## ordered Cd0.5Hg0.5Se0.5S0.5 (space group Cc, #9)
TPSS results
remark: doubtful: it includes the strain energy of another functional's geometry
energy of mixing ΔE_mix (reference states: CdHgSe2 and CdHgS2, both in space group I-42d): 2.743 meV/atom